Q: What does r2SCAN-D4//ωB97X-D3(BJ) give for gaseous CCl2Br (name: bromodichloromethyl radical) (remark: not checked against measurements)?
A: The vertical ionization potential is 8.34 eV, the vertical electron affinity is 0.64 eV, the adiabatic electron affinity E$_{ea}$ is 2.03 eV and the anion VDE is 3.03 eV.

Q: What does B2GP-PLYP-D3(BJ)//ωB97X-D3(BJ) give for gaseous MnH (name: manganese monohydride) (remark: not checked against measurements; a ground state's spin is unsure)?
A: The vertical ionization potential is 7.06 eV, the IE_ad is 6.99 eV, the vertical electron affinity is 0.67 eV and the adiabatic electron affinity E$_{ea}$ is 0.70 eV.

Q: What does PBE0-D3(BJ)//ωB97X-D3(BJ) give for gaseous SnH(OMe) (name: hydrido(methoxo)tin) (remark: not checked against measurements)?
A: The vertical ionization potential is 8.95 eV, the IE_ad is 8.47 eV, the vertical electron affinity is 0.78 eV, the adiabatic electron affinity E$_{ea}$ is 0.96 eV and the anion VDE is 1.06 eV.

Q: What does ωB97M-V//ωB97X-D3(BJ) give for gaseous WCl5(NCO) (name: pentachloro(isocyanato)tungsten) (remark: not checked against measurements)?
A: The vertical ionization potential is 11.13 eV and the IE_ad is 9.99 eV.

Q: What does B2GP-PLYP-D3(BJ)//ωB97X-D3(BJ) give for gaseous LaS (name: lanthanum monosulfide) (remark: not checked against measurements)?
A: The vertical ionization potential is 5.62 eV, the IE_ad is 5.59 eV, the vertical electron affinity is 1.23 eV, the adiabatic electron affinity E$_{ea}$ is 1.27 eV and the anion VDE is 1.28 eV.

Task: estimate the r2SCAN-D4//ωB97X-D3(BJ) result for gaseous WCl(NH2) (name: amidochlorotungsten) (remark: not checked against measurements; a ground state's spin is unsure).
Answer: vertical ionization potential 7.77 eV, IE_ad 7.20 eV, vertical electron affinity 0.82 eV and adiabatic electron affinity E$_{ea}$ 0.93 eV

Task: estimate the B2GP-PLYP-D3(BJ)//ωB97X-D3(BJ) result for gaseous HfBr4 (name: hafnium tetrabromide) (remark: not checked against measurements).
Answer: vertical ionization potential 10.69 eV, IE_ad 10.44 eV, vertical electron affinity 0.70 eV, adiabatic electron affinity E$_{ea}$ 1.20 eV and anion VDE 2.07 eV

Q: What does r2SCAN-D4//ωB97X-D3(BJ) give for gaseous As(SiH3)3 (name: tris(silyl)arsine) (remark: not checked against measurements)?
A: The vertical ionization potential is 9.22 eV, the IE_ad is 8.06 eV, the adiabatic electron affinity E$_{ea}$ is 0.22 eV and the anion VDE is 1.62 eV.

Task: estimate the PBE0-D3(BJ)//ωB97X-D3(BJ) result for gaseous Al(nPr)Cl (name: chloro(propyl)aluminium) (remark: not checked against measurements).
Answer: vertical ionization potential 7.59 eV, vertical electron affinity 0.97 eV, adiabatic electron affinity E$_{ea}$ 1.40 eV and anion VDE 1.73 eV

Q: What does CCSD(T)//ωB97X-D3(BJ) give for gaseous TiClBr3 (name: tribromochlorotitanium)?
A: The vertical ionization potential is 10.69 eV.

Task: estimate the ωB97M-V//ωB97X-D3(BJ) result for gaseous Mo(CO)4(NH3) (name: amminetetracarbonylmolybdenum) (remark: not checked against measurements).
Answer: vertical ionization potential 7.38 eV, vertical electron affinity 0.79 eV, adiabatic electron affinity E$_{ea}$ 0.95 eV and anion VDE 1.26 eV

Task: estimate the ωB97M-V//ωB97X-D3(BJ) result for gaseous CaCl2 (name: calcium dichloride) (remark: not checked against measurements).
Answer: vertical ionization potential 10.86 eV, IE_ad 9.72 eV, vertical electron affinity 0.70 eV, adiabatic electron affinity E$_{ea}$ 0.92 eV and anion VDE 1.16 eV

Q: What does r2SCAN-D4//ωB97X-D3(BJ) give for gaseous AlCl3(SMe2) (name: trichloro(dimethyl sulfide)aluminium) (remark: not checked against measurements)?
A: The vertical ionization potential is 9.92 eV, the adiabatic IP (cation fragments into a weakly bound complex) is 9.25 eV, the EA (adiabatic, anion made up of loosely associated fragments) is 1.25 eV and the vertical detachment energy (VDE) of the anion as a loosely bound fragment complex is 4.66 eV.

Q: What does r2SCAN-D4//ωB97X-D3(BJ) give for gaseous SnH(CF3) (name: hydrido(trifluoromethyl)tin) (remark: not checked against measurements)?
A: The vertical ionization potential is 9.25 eV, the IE_ad is 8.78 eV, the vertical electron affinity is 1.75 eV, the adiabatic electron affinity E$_{ea}$ is 1.87 eV and the anion VDE is 1.90 eV.

Task: estimate the B2GP-PLYP-D3(BJ)//ωB97X-D3(BJ) result for gaseous Mo(CO)5(PMe3) (name: pentacarbonyl(trimethylphosphine)molybdenum) (remark: not checked against measurements).
Answer: vertical ionization potential 7.88 eV and IE_ad 7.63 eV

Task: estimate the ωB97M-V//ωB97X-D3(BJ) result for gaseous ZrH3(SH) (name: trihydrido(sulfanyl)zirconium) (remark: not checked against measurements).
Answer: vertical ionization potential 10.41 eV, IP_ad (cation rearranges during geometry optimization) 8.09 eV, vertical electron affinity 0.80 eV, adiabatic electron affinity E$_{ea}$ 1.22 eV and anion VDE 1.43 eV

Q: What does CCSD(T)//ωB97X-D3(BJ) give for gaseous NEt3 (name: triethylamine)?
A: The vertical ionization potential is 8.05 eV and the IE_ad is 7.41 eV.

Q: What does ωB97M-V//ωB97X-D3(BJ) give for gaseous CF2=C=CF2 (name: tetrafluoroallene)?
A: The vertical ionization potential is 10.92 eV, the IE_ad is 10.08 eV and the adiabatic electron affinity E$_{ea}$ is 0.57 eV.

Task: estimate the r2SCAN-D4//ωB97X-D3(BJ) result for gaseous Ga(MeCp) (name: (methylcyclopentadienyl)gallium) (remark: not checked against measurements).
Answer: vertical ionization potential 8.37 eV and IE_ad 7.86 eV

Task: estimate the ωB97M-V//ωB97X-D3(BJ) result for gaseous ZrCl3(NMe2) (name: trichloro(dimethylamido)zirconium) (remark: not checked against measurements).
Answer: vertical ionization potential 9.23 eV, vertical electron affinity 0.47 eV, adiabatic electron affinity E$_{ea}$ 1.09 eV and anion VDE 1.69 eV

Task: estimate the B2GP-PLYP-D3(BJ)//ωB97X-D3(BJ) result for gaseous MoCp(CO)2(NO) (name: dicarbonyl(cyclopentadienyl)(nitrosyl)molybdenum) (remark: not checked against measurements; the double hybrid and the other functionals disagree; spin-contaminated).
Answer: vertical ionization potential 8.52 eV and IE_ad 8.36 eV

Q: What does PBE0-D3(BJ)//ωB97X-D3(BJ) give for gaseous YCl3(NH3) (name: amminetrichloroyttrium) (remark: not checked against measurements)?
A: The vertical ionization potential is 10.39 eV, the IE_ad is 9.84 eV, the vertical electron affinity is 0.43 eV, the adiabatic electron affinity E$_{ea}$ is 0.62 eV and the anion VDE is 1.29 eV.

Task: estimate the ωB97M-V//ωB97X-D3(BJ) result for gaseous IrI(CO)2 (name: dicarbonyliodoiridium) (remark: not checked against measurements).
Answer: vertical ionization potential 9.18 eV, IE_ad 8.87 eV and adiabatic electron affinity E$_{ea}$ 2.24 eV

Q: What does ωB97M-V//ωB97X-D3(BJ) give for gaseous SiCl(OH) (name: chloro(hydroxo)silicon) (remark: not checked against measurements)?
A: The vertical ionization potential is 10.12 eV, the IE_ad is 9.44 eV, the vertical electron affinity is 0.03 eV, the adiabatic electron affinity E$_{ea}$ is 0.32 eV and the anion VDE is 0.57 eV.